Calculated properties

| Compound | Space group | System | Theory | Remark | Result |
|---|---|---|---|---|---|
| tetragonal intermetallic TiAl3 | I4/mmm | vacancy-mediated migration of chromium, Cr substituting for Al together with an Al vacancy as the initial state, whose lowest-energy solute-vacancy complex places Cr on an Ti site | RPBE on r²SCAN geometries | the same calculation in r2SCAN missed its lab check; an upper bound | activation energy of diffusion at a fixed vacancy concentration 0.72 eV |
| β-Si3N4 | P63/m | Mg on Si's site next to P on Si's site, in its lowest form at each charge | r2SCAN | not checked against measurements | relaxation volume ΔV_rel of the 0 charge state 6.4 Å^3 |
| a single Pd adatom at a B step (with a triangular microfacet) of Pt(111) | - | - | transition-state theory on r²SCAN+rVV10 with PBEsol's prefactor | this method missed its lab check on barriers; the slab's magnetism may be an artefact | hopping rate per path for step descent at 25 °C 18 s⁻¹; hopping rate per path for step descent at 100 °C 3100 s⁻¹; hopping rate per path for step descent at 250 °C 1.1e+06 s⁻¹; hopping rate per path for step descent at 400 °C 2.8e+07 s⁻¹ |
| gas-phase reaction Ti(N(CH3)2)4 + cyclo[NHSiH2NHSiH2] → Ti(NHSiH2NHSiH2N(CH3)2)(N(CH3)2)3 | - | second reactant: a molecular model of a silazane ring of two Si; surface modeled: silicon nitride | PBE0-D3(BJ)//ωB97X-D3(BJ) | not checked against measurements; a structure keeps a stray imaginary mode | ΔHr(T = 298 K) -117.8 kJ/mol |
| isolated Pd adatom on 2 ML of pseudomorphic Pd on Mo(110) | - | - | transition-state theory on RPBE with r²SCAN+rVV10's prefactor | not checked against measurements; the adatom is partly embedded, or the surface buckles under it; probably depends on the cell's size; the added element's arrangement is assumed; the prefactor is assumed, and may be tenfold off | exchange frequency per pathway with a surface atom at 25 °C 5.5e-06 s⁻¹; exchange frequency per pathway with a surface atom at 100 °C 0.020 s⁻¹; exchange frequency per pathway with a surface atom at 250 °C 230 s⁻¹; exchange frequency per pathway with a surface atom at 400 °C 40000 s⁻¹ |
| wurtzite AlN | P63mc | S on N's site next to Si on Al's site, charge 0, C1 but nearly Cs symmetry, atom: the defect's Si, with 3 N, 2 Al and 1 S as neighbours | r2SCAN | - | largest eigenvalue of the on-site force-constant matrix (all other atoms held fixed) 27.6 eV/Å²; self-force constant along the middle principal axis with the rest of the lattice frozen 26.1 eV/Å²; smallest eigenvalue of the on-site force-constant matrix with all other atoms held fixed 18.9 eV/Å² |
| monoclinic HfO2 | P21/c | vacancy of O next to interstitial H, on the O site with 3 Hf neighbours at a mean 2.08 Å, net spin 1 μB at charge +2 and 0 μB at charge +1, in a metastable form at charge +1 | HSE06 | one charge is never the lowest (negative U); the pair isn't bound at some charges | (+2/+1) charge transition level above the VBM 3.99 eV; (+2/+1) charge transition level below the CBM 1.73 eV |
| cubic ordered Mg0.75Cd0.25Te | P-43m | niobium incorporated on the cadmium sublattice, ordered phase of the alloy | DD-RSH-CAM | spin-orbit coupling matters here, and is left out; less sure for a partly filled d or f shell; a charge may not be stable | (+2/+1) charge transition level above the VBM 0.29 eV; (+2/+1) charge transition level below the CBM 3.07 eV; (0/-1) charge transition level above the VBM 3.27 eV; (0/-1) charge transition level below the CBM 0.09 eV |
| bare zinc-blende ZnS(110) | - | surface Zn atom (bonded to 2 S, and to O of the adsorbate; 0.4 Å below the adsorbate-free surface's top heavy atom; one of 2 alike) beside reacted O3 (split into 3 × O (on S and Zn)), 0.82 nm⁻² coverage | r²SCAN on r²SCAN+rVV10 geometries | other products may be lower | ground-state Bader charge of Zn 1.08 e; net Bader charge of the core-ionized zinc atom, core-hole charge included 1.59 e; max–min spread in initial-state Zn 2p3/2 chemical shifts among like atoms 0.19 eV |
| zinc oxide ZnO | - | phosphorus incorporated on the oxygen sublattice, total magnetic moment 1 μB for q = +4 and 0 μB for q = +3 | HISS + one-dimensional multiphonon theory with HSE06 coupling | it has rearranged away from the named sites; one charge is never the lowest (negative U); the same atoms are lower as another defect; an unsure charge correction; one vibration describes it poorly; from an extrapolated curve; depends on where the coupling is taken; such values missed their lab check badly, and real capture can be far faster | direct non-radiative multiphonon capture cross-section for electrons at 300 K, defect initially in charge state +4 2.9e-15 cm² |
| one Cs interstitial in porous carbon-doped oxide (SiCOH) with a methyl-to-Si ratio of 2/3 | - | midgap Fermi level | r2SCAN | not checked against measurements; the glass is a bond-switching model | energetically favored charge state 1 e |
| C diffusion along the coincidence interface of Ir(111) with N-terminated wurtzite AlN(000-1) | - | domain-matched at 4:3 surface unit cells, 30° twist, AlN carrying strains of 1% and 1% | RPBE | the same calculation in r2SCAN missed its lab check; an idealized interface | carbon interstitial migration energy in the [-101] direction 0.88 eV; carbon interstitial migration energy in the [1-21] direction 0.88 eV |
| HfH(NH)Cl on Hf/N-terminated HfN(100) | - | - | rev-vdW-DF2 | - | d_min(Hf–N), adsorbate Hf to surface N 2.11 Å; shortest Hf-Hf bond length at the adsorbate/surface interface 3.05 Å; d_min(Cl–Hf), adsorbate Cl to surface Hf 2.70 Å; d_min(H–Hf), adsorbate H to surface Hf 2.01 Å; d_min(N–Hf), adsorbate N to surface Hf 2.18 Å; hafnium–chlorine bond length in the adsorbate 2.54 Å |
| antipolar orthorhombic Pbca HfO2 with cation fractions of 3.12% aluminum and 3.12% phosphorus | - | fully relaxed, single Hf30AlPO64 SQS | r²SCAN+rVV10 | - | volume per cation 32.82 Å^3 |
| amorphous In-Ga-Zn-O (In:Ga:Zn = 2:3:1) | - | O atom (neighbours Ga at 1.91 Å (which has 4 O), Ga at 2.12 Å (4 O), In at 2.15 Å (5 O), In at 2.57 Å (6 O); 2.4 Å from the defect) at an O vacancy (charge 0; the missing O was bonded to 2 In and 2 Ga; nearest metals In at 1.9 Å, Ga at 1.9 Å, Ga at 2.4 Å, In at 2.4 Å and In at 3.6 Å) | r2SCAN | not checked against measurements; a learned potential made the glass; with the core hole its sign may differ | initial-state O 1s core-level shift (CLS) from the mean O binding energy in the defect-free film 0.74 eV; O 1s BE shift (initial state only, same atom, defective minus pristine) 0.28 eV |
| monoclinic Ga2O3 | - | barium incorporated on the gallium sublattice, tetrahedral Ga site, q = -1, free-carrier scattering neglected, defect concentration 1 × 10²⁰ cm⁻³, lattice parameters b < c < a | HSE06 (partly with r²SCAN force constants) + T-matrix and Boltzmann transport | the same calculation in r2SCAN missed its lab check on dopants that give free carriers; the defect's scattering is probably a little low | lattice thermal conductivity along the a axis at 300 K 7.48 W/(m·K); κph (∥ b, T = 300 K) 12.0 W/(m·K); κ_lat normal to the ab plane at 300 K 9.80 W/(m·K) |
| complexation of aqueous [MoO2(C2HO4)2(H2O)] by C2H2O4 to form [MoO2(C2HO4)2(C2H2O4)] with loss of H2O | - | ligand, in any protonation state: oxalate | ωB97M-V/SMD//B3LYP-D4 with no outer waters | not checked against measurements, and ωB97M-V/SMD's mean absolute error on binding constants is 9.3 log units | log K value for the reaction at 25 °C -3.6; standard Gibbs free energy of reaction at 25 °C 20.3 kJ/mol |
| cubic intermetallic Al3Sc | Pm-3m | vacancy-mediated migration of cadmium, Al-site substitutional–vacancy pair, vacancy also on the Al site | RPBE on r²SCAN geometries | not checked against measurements; activation energies built on it missed their lab check | activation energy for migration in three dimensions 0.94 eV; highest saddle-point energy for solute jumps, relative to the most stable solute–vacancy pair 0.71 eV |
| perovskite SrTiO3 with 6 Nd for Sr and 6 Al for Ti in 8 formula units | - | one quasi-random cell, stress-free, space group Amm2, pseudocubic axes a ≤ b ≤ c, single domain at 0 K and fixed strain | LDA | the same calculation in r2SCAN+rVV10 missed its lab check; omits the quantum motion that keeps real SrTiO3 non-polar | avg. static dielectric constant κ 27.8; total (electronic + ionic) dielectric constant along a 29.9; static dielectric constant along b 26.8; static dielectric constant along c 26.8 |
| a-Ga-Zn-O (cation ratio Ga:Zn = 5:1) | - | O atom (bonded to 2 Ga and 1 Zn; 2.73 Å from the defect) at interstitial H (charge +1; as a hydroxyl; nearest metals Ga at 2.3 Å, Zn at 2.3 Å, Ga at 2.6 Å, Ga at 2.7 Å and Ga at 2.8 Å) | HSE06 on r²SCAN geometries | such values missed their lab check; a learned potential made the glass; includes a lasting rearrangement of the glass | C_Q(¹⁷O) -3.00 MHz |
| gallium nitride GaN | - | aluminum incorporated on the gallium sublattice neighboring calcium incorporated on the gallium sublattice, charge -1, atom: N with 1 Al at 1.83 Å, 2 Ga at 1.89 to 1.90 Å and 1 Ca at 2.23 Å, 1.8 Å from the defect | HSE06 ΔSCF on r²SCAN geometries | such values missed their lab check | N 1s binding energy shift with respect to the pristine bulk -1.44 eV |
| RhSi | Pnma | Cd on Rh's site, rich limits set by the pure elements or spontaneous vacancies, ignoring other compounds | PBEsol on r²SCAN geometries | not checked against measurements | solution energy of Cd under Rh-rich conditions, relative to bulk Cd 2.84 eV; solution energy of Cd under Si-rich conditions, relative to bulk Cd 1.07 eV |
| Zr2Al2O7 glass | - | reaction Al-O + H2 → Al-H + H-O of one molecule with one Al-O bond, for cleavage of one typical Al–O bond of length 1.73 Å, Al center bound to 4 O, departing O bound to 2 Al and 1 Zr, angles at O of 117° and 130° to the bond | r²SCAN+rVV10 | a learned potential made the glass; other bonds change too; rough, as the saddle's unstable mode wasn't resolved; the attacked bond doesn't fully break | zero-point energy correction to the transition-state energy relative to the free gas and the empty glass 0.19 eV |
| step in which adsorbed Al(CH3)3Cl and adsorbed NiCl react to give adsorbed Al(CH3)2Cl and adsorbed Ni(CH3)Cl on Al-terminated NiAl(100) | - | - | RPBE//rev-vdW-DF2 | a bond is so stretched that an adsorbate may be little more than its pieces; the saddle has no imaginary mode on a rigid slab; close to its periodic image, so may depend on the cell's size | transition-state energy relative to the separately adsorbed reactants 0.84 eV |